Crystal & Space group & Case & Method & Remark & Result \\
\hline
SrAgP & P63/mmc & Fe_Ag center & HSE & - & charge-state transition level (+/0) referenced to the VBM 0.12 eV; charge-state transition level (+/0) under the CBM 0.77 eV \\
ordered Cd0.125Zn0.875Se & F-43m & In_Cd center & HSE & further charges may be stable & charge-state transition level (+/0) referenced to the VBM 2.19 eV \\